Within DD-RSH-CAM, Ca_Si in orthorhombic silicon carbodiimide nitride (Si2CN4) in No. 41 is found to have a shortest Ca–N bond length, q = -1 of 2.24 Å, an off-centre displacement of the Ca atom at charge -1 of 0.97 Å, a shortest Ca–N bond length, q = -2 of 2.23 Å and an off-centre displacement of the Ca atom at charge -2 of 0.73 Å.